Calculated properties

Q: What does MS-PBEl give for TaS2 [R-3m] (+2% uniaxial strain along [0001], other dimensions held)?
A: The density of states within about 0.2 eV of the Fermi energy is 0.498 states/eV per atom.

Task: estimate the PET-OMat-S (machine-learned potential) result for TiCo$_2$Si$_6$ [P-3m1].
Answer: softest optical mode frequency at q = 0 (negative if unstable) 120.2 cm^-1

Q: What does HSE12 give for Cs2SnCl2At2 [I4/mmm] (at 1 GPa)?
A: The average electron effective mass is 0.27 m_e.

Task: estimate the PBEsol+DMFT result for TaFeGa$_5$ [P4/mmm].
Answer: calculated VBM–CBM gap 0.00 eV